Calculations on orthorhombic CoSr4SbO8 [Cmmm, no. 65] with r2SCAN+U yield an electrons per atom (filled shells, Co 3d) of 6.8, a band centre from the valence band top (filled shells, Co 3d) of -4.66 eV, an electrons per atom (filled shells, Sb 5s) of 0.6, a band centre from the valence band top (filled shells, Sb 5s) of -8.25 eV, an electrons per atom (filled shells, Sb 5p) of 1.0 and a band centre from the valence band top (filled shells, Sb 5p) of -4.83 eV.
Calculations on alpha-rubidium oxalate with r²SCAN yield an electron density of states mass of 6.5 m_e, an effective density of conduction states at 300 K of 4.1e+20 per cm³, a distance to the next conduction band of 0.00 eV, a hole mass of 20 m_e, a hole density of states mass of 15 m_e and an effective density of valence states at 300 K of 1.4e+21 per cm³.
Calculations on tetragonal Y4CaSe5 [I4/m, no. 87] with r²SCAN yield a states at the Fermi level per eV per atom of its element (Ca 3d) of 0.30, a states at the Fermi level per eV per atom of its element (Y 4d) of 0.84 and a states at the Fermi level per eV per atom of its element (Se 4p) of 0.072.
Calculations on trigonal Zr2N2Se [P-3m1, no. 164] with r²SCAN yield a hole mass (in the ab plane) of 0.69 m_e and a hole mass (along c) of 0.37 m_e.